First-principles data

Calculations on InPtPdSr in R3m, #160 with DFT (r2SCAN) yield an absorption of a small sphere in water (400 to 700 nm) of 28 μm²/μm³ and an absorption of a small sphere in water (700 to 1350 nm) of 7.4 μm²/μm³. With DFT (r2SCAN), we obtain for Zn9AgPd2 in P4/mmm, #123 a plasma frequency of 7.91 eV, a rms Fermi velocity of 11.7 ×10⁵ m/s, a resistivity times mean free path of 9.57 ×10⁻¹⁶ Ω m², a lowest plasma frequency of 7.67 eV, a highest plasma frequency of 8.02 eV and a resistivity times mean free path along best axis of 9.34 ×10⁻¹⁶ Ω m². Calculations on La2Pd6As3 in P-62m with DFT (r2SCAN) (remark: metallic, and in good metals electrons carry most of the heat) yield a bulk over shear modulus of 2.96, a longitudinal sound speed of 4.37 km/s, a transverse sound speed of 2.11 km/s, a mean sound speed of 2.37 km/s, a Debye temperature of 263 K and a minimum lattice thermal conductivity of 0.66 W/(m K). Calculations on La5Cu2Ag in I4/mcm with DFT (r2SCAN) yield a resistivity times mean free path along worst axis of 32.1 ×10⁻¹⁶ Ω m² and a spin polarisation of current of -10 %.